At the RPBE level, Mo-for-Al substitution at the (101)[010] symmetric tilt grain boundary in the θ phase CuAl$_2$ (1 solute atom per 0.92 nm²) (remark: not checked against measurements; a lower structure of the clean boundary exists) shows a solute binding energy at the most stable site relative to a substitutional site in bulk CuAl$_2$, negative if bound of -0.27 eV.